Al$_5$Ir$_2$Rh$_3$ (P4/mmm)
functional: MACE-MPA-0 (machine-learned potential)
remark: without LO-TO splitting
highest zone-center phonon frequency: 381 cm-1